## clean Ru(0001) surface, reaction SiMe2(nBu)(NMe2) → SiMe2(nBu)* + NMe2* (SiMe2(nBu)(NMe2) = butyl(dimethylamino)dimethylsilane), 1.01 nm² supercell
optB88-vdW//r2SCAN+rVV10 results
remark: not checked against measurements
energy of the adsorbed products relative to the separated reactants, with surface annealing: -1.97 eV